DFT results

## the gas-phase reaction Mn(iPrCp)2 → Mn(iPrCp) + iPrCp
ωB97M(2)//PBE0-D3(BJ) results
remark: not checked against measurements; the functionals disagree widely; far from the other functionals; a ground state's spin is unsure
BDE_298: 406.1 kJ mol⁻¹

## gas-phase reaction TaCl3(OiPr)2 → TaCl2(OiPr)2 + Cl
ωB97M-V//PBE0-D3(BJ) results
BDE_298: 402.3 kJ mol⁻¹
free energy change ΔG for the reaction at 298 K, 1 bar: 358 kJ mol⁻¹
free energy change ΔG for the reaction at 500 K, 1 bar: 327 kJ mol⁻¹
free energy change ΔG for the reaction at 700 K, 1 bar: 296 kJ mol⁻¹

## the gas-phase reaction AlMe2 → AlMe + Me
r2SCAN-D4//PBE0-D3(BJ) results
remark: not checked against measurements
BDE_298: 199.2 kJ mol⁻¹

## gas-phase reaction AlCl3(NCMe) → AlCl3 + MeCN, NCMe: acetonitrile
CCSD(T)//PBE0-D3(BJ) results
BDE_298: 115.8 kJ mol⁻¹

## gas-phase reaction CdH2 → CdH + H
ωB97M(2)//PBE0-D3(BJ) results
BDE_298: 300.8 kJ mol⁻¹

## gas-phase reaction Si(NMe2)3(OSiH3) → Si(NMe2)3 + OSiH3
ωB97M-V//PBE0-D3(BJ) results
remark: not checked against measurements
BDE_298: 589.3 kJ mol⁻¹
free energy change ΔG for the reaction at 298 K, 1 bar: 534 kJ mol⁻¹
free energy change ΔG for the reaction at 500 K, 1 bar: 495 kJ mol⁻¹
free energy change ΔG for the reaction at 700 K, 1 bar: 456 kJ mol⁻¹

## gas-phase reaction PMe2(NCO) → PMe2 + NCO
ωB97M(2)//PBE0-D3(BJ) results
remark: not checked against measurements
BDE_298: 385.4 kJ mol⁻¹

## gas-phase reaction InCl3(OMe2) → InCl3 + Me2O
PBE0-D3(BJ) results
remark: this method missed its lab check
BDE_298: 91.7 kJ mol⁻¹
ΔS_rxn at 298 K and 1 bar: 146 J/(mol K)